Relaxed structures from a DFT study of Al(dmap)(CH3) adsorbed on Al-terminated Ni2Al3(10-11)

They can include metastable forms and reference structures, such as a clean host or a free molecule. Learned potentials proposed many of the starting structures, and made any amorphous part.

A slab (Al61C6H15NNi30O), relaxed in rev-vdW-DF2 with the first 50 atoms held:
114
Lattice="11.7163 0 0 -5.5533 10.3166 0 0 0 27.5" pbc="T T F"
Al 5.361 1.13 6
Al 1.908 3.193 6
Al -1.546 5.256 6
Al 6.716 7.32 6
Al 3.262 9.383 6
Al 2.685 0.572 6.107
Al 8.154 1.882 6.054
Al -0.769 2.635 6.107
Al 4.7 3.946 6.054
Al 7.493 4.698 6.107
Al 1.246 6.009 6.054
Al 4.039 6.762 6.107
Al -2.208 8.072 6.054
Al 0.585 8.825 6.107
Al 6.055 10.136 6.054
Ni 9.837 0.777 7.418
Ni 6.383 2.841 7.418
Ni 2.929 4.904 7.418
Ni -0.524 6.967 7.418
Ni -3.978 9.031 7.418
Ni 7.162 0.221 7.528
Ni 3.708 2.284 7.528
Ni 0.254 4.348 7.528
Ni -3.2 6.411 7.528
Ni 5.063 8.474 7.528
Al 2.598 0.427 8.839
Al -0.856 2.49 8.839
Al 7.407 4.553 8.839
Al 3.953 6.617 8.839
Al 0.499 8.68 8.839
Al 5.391 1.179 8.892
Al 8.184 1.932 8.946
Al 1.937 3.243 8.892
Al 4.73 3.995 8.946
Al -1.517 5.306 8.892
Al 1.276 6.059 8.946
Al 6.746 7.369 8.892
Al -2.178 8.122 8.946
Al 3.292 9.433 8.892
Al 6.085 10.185 8.946
Ni 7.074 0.074 10.257
Ni 3.62 2.138 10.257
Ni 0.166 4.201 10.257
Ni -3.287 6.264 10.257
Ni 4.975 8.328 10.257
Ni 0.945 1.582 10.366
Ni 9.207 3.645 10.366
Ni 5.753 5.708 10.366
Ni 2.299 7.771 10.366
Ni -1.155 9.835 10.366
Al 8.098 1.811 11.644
Al 4.639 3.865 11.643
Al 1.203 5.921 11.636
Al -2.243 7.989 11.637
Al 2.611 0.456 11.718
Al -0.846 2.501 11.714
Al 7.414 4.581 11.714
Al 6.806 7.422 11.71
Al 0.521 8.7 11.712
Al 3.317 9.515 11.698
Al 6.005 10.041 11.69
Al 5.411 1.219 11.781
Al 1.953 3.278 11.771
Al -1.492 5.338 11.783
Al 4.001 6.7 11.797
Ni 0.833 1.391 13.239
Ni 9.086 3.469 13.187
Ni 5.621 5.517 13.185
Ni 2.186 7.556 13.195
Ni -1.254 9.653 13.174
Ni 9.928 0.846 13.296
Ni 6.439 2.916 13.271
Ni 2.972 4.978 13.255
Ni -0.486 7.052 13.265
Ni -3.94 9.145 13.263
Al 6.614 7.348 14.326
Al 3.323 9.296 14.319
Al 8.004 1.57 14.402
Al 4.555 3.685 14.438
Al 1.056 5.712 14.418
Al -2.407 7.804 14.396
Al 0.642 8.894 14.444
Al 2.746 0.614 14.485
Al 5.363 1.099 14.496
Al -0.733 2.747 14.455
Al 1.918 3.164 14.466
Al 7.511 4.793 14.453
Al -1.599 5.259 14.497
Al 3.966 6.671 14.74
Al 5.974 9.969 14.667
O 5.752 9.707 16.551
Al 5.163 7.895 16.739
H 2.74 9.94 17.018
H 10.077 0.961 17.113
H 0.694 1.811 17.127
H 7.464 6.833 17.306
H 2.049 8.357 17.424
C 10.883 0.338 17.554
C 2.626 9.202 17.824
C 6.525 6.965 17.868
C 0.32 1.227 17.981
H 6.192 5.953 18.159
N 3.948 8.717 18.28
H 1.147 0.617 18.375
H 2.078 9.666 18.663
C 4.792 9.85 18.741
H -0.007 1.937 18.757
H 6.787 7.514 18.791
H 3.179 6.878 18.964
H 5.641 9.423 19.294
H 9.776 0.187 19.428
C 3.738 7.734 19.367
H 4.705 7.383 19.743
H 3.161 8.188 20.19

A slab (Al61C6H15NNi30O), relaxed in rev-vdW-DF2 with the first 50 atoms held:
114
Lattice="11.7163 0 0 -5.5533 10.3166 0 0 0 27.5" pbc="T T F"
Al 5.361 1.13 6
Al 1.908 3.193 6
Al -1.546 5.256 6
Al 6.716 7.32 6
Al 3.262 9.383 6
Al 2.685 0.572 6.107
Al 8.154 1.882 6.054
Al -0.769 2.635 6.107
Al 4.7 3.946 6.054
Al 7.493 4.698 6.107
Al 1.246 6.009 6.054
Al 4.039 6.762 6.107
Al -2.208 8.072 6.054
Al 0.585 8.825 6.107
Al 6.055 10.136 6.054
Ni 9.837 0.777 7.418
Ni 6.383 2.841 7.418
Ni 2.929 4.904 7.418
Ni -0.524 6.967 7.418
Ni -3.978 9.031 7.418
Ni 7.162 0.221 7.528
Ni 3.708 2.284 7.528
Ni 0.254 4.348 7.528
Ni -3.2 6.411 7.528
Ni 5.063 8.474 7.528
Al 2.598 0.427 8.839
Al -0.856 2.49 8.839
Al 7.407 4.553 8.839
Al 3.953 6.617 8.839
Al 0.499 8.68 8.839
Al 5.391 1.179 8.892
Al 8.184 1.932 8.946
Al 1.937 3.243 8.892
Al 4.73 3.995 8.946
Al -1.517 5.306 8.892
Al 1.276 6.059 8.946
Al 6.746 7.369 8.892
Al -2.178 8.122 8.946
Al 3.292 9.433 8.892
Al 6.085 10.185 8.946
Ni 7.074 0.074 10.257
Ni 3.62 2.138 10.257
Ni 0.166 4.201 10.257
Ni -3.287 6.264 10.257
Ni 4.975 8.328 10.257
Ni 0.945 1.582 10.366
Ni 9.207 3.645 10.366
Ni 5.753 5.708 10.366
Ni 2.299 7.771 10.366
Ni -1.155 9.835 10.366
Al 8.12 1.804 11.629
Al 4.661 3.86 11.633
Al 1.194 5.923 11.646
Al -2.265 8.006 11.639
Al 2.602 0.446 11.715
Al 1.979 3.278 11.742
Al 7.426 4.581 11.72
Al 3.979 6.658 11.731
Al 6.781 7.415 11.747
Al 0.512 8.702 11.705
Al 3.31 9.485 11.745
Al 5.993 10.04 11.685
Al 5.418 1.215 11.782
Al -0.823 2.542 11.775
Al -1.503 5.368 11.755
Ni 0.819 1.396 13.208
Ni 9.091 3.469 13.203
Ni 2.974 4.982 13.24
Ni 5.635 5.514 13.187
Ni 2.19 7.571 13.192
Ni -1.255 9.652 13.199
Ni 9.924 0.824 13.262
Ni 6.439 2.922 13.269
Ni -0.481 7.078 13.252
Ni -3.963 9.134 13.295
Al 2.74 0.666 14.445
Al 7.997 1.551 14.357
Al 1.835 3.199 14.413
Al 4.508 3.644 14.397
Al -1.548 5.249 14.45
Al 1.067 5.741 14.427
Al 6.615 7.346 14.411
Al -2.41 7.786 14.393
Al 3.356 9.297 14.405
Al 5.359 1.108 14.499
Al 7.532 4.795 14.472
Al 4.035 6.74 14.527
Al 0.671 8.915 14.453
Al -0.852 2.65 14.648
Al 5.994 10.007 14.702
O -0.006 0.039 16.588
H 8.925 0.339 17.01
Al -0.116 1.887 16.957
H 7.061 7.824 17.188
H 4.843 8.901 17.245
H 8.44 1.976 17.518
H 2.327 2.483 17.526
C 5.714 9.462 17.639
C 8.869 1.025 17.866
C 6.811 8.487 18.029
C 1.389 2.5 18.105
H -3.997 9.034 18.324
N 10.22 1.272 18.418
H 1.243 3.547 18.426
H 8.212 0.586 18.638
C 5.3 10.315 18.847
H 6.482 7.856 18.87
H 1.568 1.895 19.011
H 9.704 3.169 19.18
H 0.03 0.263 19.433
C 10.12 2.22 19.548
H 4.614 9.744 19.501
H -0.6 2.405 19.965
H 9.457 1.818 20.333

A slab (Al61C6H15NNi30O), relaxed in rev-vdW-DF2 with the first 50 atoms held:
114
Lattice="11.7163 0 0 -5.5533 10.3166 0 0 0 27.5" pbc="T T F"
Al 5.361 1.13 6
Al 1.908 3.193 6
Al -1.546 5.256 6
Al 6.716 7.32 6
Al 3.262 9.383 6
Al 2.685 0.572 6.107
Al 8.154 1.882 6.054
Al -0.769 2.635 6.107
Al 4.7 3.946 6.054
Al 7.493 4.698 6.107
Al 1.246 6.009 6.054
Al 4.039 6.762 6.107
Al -2.208 8.072 6.054
Al 0.585 8.825 6.107
Al 6.055 10.136 6.054
Ni 9.837 0.777 7.418
Ni 6.383 2.841 7.418
Ni 2.929 4.904 7.418
Ni -0.524 6.967 7.418
Ni -3.978 9.031 7.418
Ni 7.162 0.221 7.528
Ni 3.708 2.284 7.528
Ni 0.254 4.348 7.528
Ni -3.2 6.411 7.528
Ni 5.063 8.474 7.528
Al 2.598 0.427 8.839
Al -0.856 2.49 8.839
Al 7.407 4.553 8.839
Al 3.953 6.617 8.839
Al 0.499 8.68 8.839
Al 5.391 1.179 8.892
Al 8.184 1.932 8.946
Al 1.937 3.243 8.892
Al 4.73 3.995 8.946
Al -1.517 5.306 8.892
Al 1.276 6.059 8.946
Al 6.746 7.369 8.892
Al -2.178 8.122 8.946
Al 3.292 9.433 8.892
Al 6.085 10.185 8.946
Ni 7.074 0.074 10.257
Ni 3.62 2.138 10.257
Ni 0.166 4.201 10.257
Ni -3.287 6.264 10.257
Ni 4.975 8.328 10.257
Ni 0.945 1.582 10.366
Ni 9.207 3.645 10.366
Ni 5.753 5.708 10.366
Ni 2.299 7.771 10.366
Ni -1.155 9.835 10.366
Al 8.1 1.798 11.646
Al 4.643 3.878 11.639
Al -2.242 7.987 11.639
Al 6.019 10.05 11.631
Al 2.617 0.453 11.718
Al -0.831 2.527 11.727
Al 1.972 3.29 11.745
Al 7.421 4.577 11.705
Al 1.186 5.916 11.688
Al 3.955 6.637 11.717
Al 3.338 9.475 11.731
Al 5.406 1.24 11.752
Al -1.496 5.356 11.75
Al 6.771 7.405 11.78
Al 0.531 8.728 11.774
Ni 9.884 0.863 13.244
Ni 0.825 1.383 13.189
Ni 6.427 2.946 13.25
Ni 9.097 3.452 13.187
Ni 5.653 5.526 13.188
Ni 2.173 7.592 13.214
Ni -1.262 9.661 13.185
Ni 2.947 5.006 13.307
Ni -0.436 7.012 13.272
Ni -3.921 9.106 13.272
Al 5.356 1.124 14.444
Al 7.983 1.629 14.433
Al 1.824 3.204 14.405
Al 4.512 3.669 14.401
Al -1.482 5.192 14.418
Al 4.106 6.861 14.442
Al -2.339 7.783 14.397
Al 3.193 9.396 14.389
Al 5.862 9.825 14.393
Al 2.727 0.654 14.469
Al -0.761 2.646 14.512
Al 7.564 4.775 14.458
Al 6.732 7.287 14.498
Al 1.184 5.865 14.698
Al 0.535 8.863 14.655
O 1.162 6.183 16.592
Al 0.235 7.79 16.945
H 2.149 3.629 17.109
H 3.136 5.893 17.15
H 3.328 8.134 17.075
H -2.181 7.003 17.436
C 2.123 5.75 17.581
H 2.71 9.712 17.611
C 2.933 8.687 17.939
C 1.931 4.292 17.959
C -1.387 7.46 18.051
H 0.892 4.114 18.277
N 1.691 8.052 18.438
H -1.808 8.398 18.455
H 3.698 8.707 18.736
H 2.613 4.019 18.78
C 1.942 6.638 18.818
H -1.223 6.773 18.901
H 0.952 9.846 19.264
H 1.061 6.291 19.38
H 2.827 6.564 19.477
C 1.186 8.824 19.593
H 0.274 8.357 19.982
H 1.948 8.87 20.39

A slab (Al61C6H15NNi30O), relaxed in rev-vdW-DF2 with the first 50 atoms held:
114
Lattice="11.7163 0 0 -5.5533 10.3166 0 0 0 27.5" pbc="T T F"
Al 5.361 1.13 6
Al 1.908 3.193 6
Al -1.546 5.256 6
Al 6.716 7.32 6
Al 3.262 9.383 6
Al 2.685 0.572 6.107
Al 8.154 1.882 6.054
Al -0.769 2.635 6.107
Al 4.7 3.946 6.054
Al 7.493 4.698 6.107
Al 1.246 6.009 6.054
Al 4.039 6.762 6.107
Al -2.208 8.072 6.054
Al 0.585 8.825 6.107
Al 6.055 10.136 6.054
Ni 9.837 0.777 7.418
Ni 6.383 2.841 7.418
Ni 2.929 4.904 7.418
Ni -0.524 6.967 7.418
Ni -3.978 9.031 7.418
Ni 7.162 0.221 7.528
Ni 3.708 2.284 7.528
Ni 0.254 4.348 7.528
Ni -3.2 6.411 7.528
Ni 5.063 8.474 7.528
Al 2.598 0.427 8.839
Al -0.856 2.49 8.839
Al 7.407 4.553 8.839
Al 3.953 6.617 8.839
Al 0.499 8.68 8.839
Al 5.391 1.179 8.892
Al 8.184 1.932 8.946
Al 1.937 3.243 8.892
Al 4.73 3.995 8.946
Al -1.517 5.306 8.892
Al 1.276 6.059 8.946
Al 6.746 7.369 8.892
Al -2.178 8.122 8.946
Al 3.292 9.433 8.892
Al 6.085 10.185 8.946
Ni 7.074 0.074 10.257
Ni 3.62 2.138 10.257
Ni 0.166 4.201 10.257
Ni -3.287 6.264 10.257
Ni 4.975 8.328 10.257
Ni 0.945 1.582 10.366
Ni 9.207 3.645 10.366
Ni 5.753 5.708 10.366
Ni 2.299 7.771 10.366
Ni -1.155 9.835 10.366
Al 8.098 1.812 11.638
Al 4.645 3.866 11.635
Al 1.208 5.917 11.645
Al -2.248 7.988 11.643
Al 2.603 0.438 11.71
Al -0.837 2.517 11.716
Al 7.418 4.588 11.719
Al 6.799 7.426 11.711
Al 0.52 8.699 11.712
Al 3.309 9.509 11.713
Al 5.998 10.048 11.681
Al 5.409 1.217 11.78
Al 1.961 3.272 11.778
Al -1.49 5.345 11.776
Al 4.001 6.696 11.794
Ni 0.832 1.396 13.229
Ni 9.095 3.473 13.178
Ni 5.621 5.507 13.187
Ni 2.196 7.566 13.191
Ni -1.25 9.648 13.181
Ni 9.914 0.87 13.251
Ni 6.439 2.913 13.266
Ni 2.979 4.978 13.267
Ni -0.48 7.05 13.269
Ni -3.957 9.136 13.288
Al 6.649 7.305 14.347
Al 3.321 9.32 14.336
Al 2.764 0.657 14.45
Al 8.014 1.585 14.401
Al 4.532 3.639 14.417
Al 1.087 5.755 14.439
Al -2.395 7.806 14.403
Al 5.387 1.084 14.494
Al -0.758 2.707 14.484
Al 1.876 3.184 14.484
Al 7.519 4.764 14.463
Al -1.577 5.247 14.487
Al 0.655 8.886 14.453
Al 5.936 9.974 14.616
Al 4.02 6.685 14.718
O 5.857 9.687 16.492
Al 4.592 8.281 16.756
H -3.854 10.082 16.825
H 6.633 5.92 17.115
H -3.949 7.832 17.13
H 2.266 9.284 17.308
C -4.754 9.792 17.411
H 0.492 1.546 17.891
C -4.466 8.379 17.936
C 3.112 8.938 17.921
C 6.277 6.155 18.129
N 6.007 7.611 18.238
H 5.346 5.6 18.311
C 0.53 0.582 18.42
H 2.719 8.142 18.578
H 3.412 9.788 18.558
H -3.8 8.399 18.818
H 11.286 0.449 18.936
H 7.04 5.849 18.866
H 1.337 0.63 19.167
C 5.535 7.885 19.616
H 5.308 8.947 19.743
H 4.622 7.308 19.808
H 6.312 7.588 20.342
